Simulation summary

crystal & case & method & remark & Si 2p3/2 core ionization energy (relative to the vacuum level of the surface with no adsorbate, calibrated using one experimental peak) [eV] & Si 2p3/2 chemical shift referenced to the substrate's own Si 2p3/2 line [eV] \\
\hline
Si(100)-(2×1) with two F atoms per dimer, one at each end & surface Si atom (bonded to 3 Si, and to Cl of the adsorbate; 1.5 Å below the adsorbate-free surface's top heavy atom) beside reacted HfCl4 (split into Cl3FHf (with F from the slab, on F) and Cl (on Si)), coverage 0.85 × 10¹⁴ cm⁻² & PBEsol ΔSCF on r²SCAN+rVV10 geometries & its lab check passed, but had no case like this; other products may be lower & 106.36 & 0.72 \\
dehydrated amorphous SiO$_{2}$ with strained, exposed Si sites and 1.4 free OH/nm² & surface Si atom (bonded to 4 O, and to N of the adsorbate; 1.5 Å below the adsorbate-free surface's top heavy atom) beside intact adsorbed imidazole, coverage 0.69 × 10¹⁴ cm⁻² & HSE06 ΔSCF on r²SCAN+rVV10 geometries & its lab check passed, but had no case like this; one small patch, and a learned potential made the glass; the surface is metastable, as it has a lower form & 109.25 & 0.40 \\